DFT results

C<sub>6</sub>H<sub>6</sub>(ads) on Mo(110) / detailed balance with unit sticking on optB88-vdW//rev-vdW-DF2 (remark: the same calculation in rev-vdW-DF2 missed its lab check on binding energies) / log10 k<sub>des</sub> (s⁻¹) at 200 °C: -8.3 / log10 k<sub>des</sub> (s⁻¹) at 300 °C: -4.0 / log10 k<sub>des</sub> (s⁻¹) at 400 °C: -1.0